Computed values

1. GdY3V4O16 (C222): r2SCAN+U D_calc 4.55 g/cm³, decomposition energy (negative if stable) 1 meV/atom
2. orthorhombic Nb₅B₆(131) slab (Cmmm, No. 65): r2SCAN electron work function 4.2 eV
3. perovskite SrVO₃, bands: r2scan, kelvin: 600: r2SCAN+DMFT on the frontier bands at 600 K, paramagnetic PM-phase bandgap Eg with the frontier bands treated in DMFT 0.0 eV
4. tetragonal Sc₂FeRh₅B₂(310) slab (P4/mbm, No. 127): r2SCAN surface formation energy 2.4 J m-2